Simulation summary

According to r2SCAN meta-GGA, orthorhombic BrSeV in Pmmn has a volume of 25.1 Å3/atom.